First-principles data

LDA on r2SCAN+rVV10 geometries run on free-standing HfO2 slab (parent phase: tetragonal P42/nmc, orientation: (101), cation layers: 4), indexed on a 3.6 × 3.6 × 5.2 Å cell, bare (remark: not checked against measurements) finished: surface energy (mean of both faces) = 1.47 J/m2, energy relative to the bulk monoclinic (P21/c) phase = 628.5 meV per cation, energy of the crystal that it was cut from relative to the bulk monoclinic (P21/c) phase = 114.6 meV per cation, magnitude of the difference between its faces' vacuum levels = 0.00 eV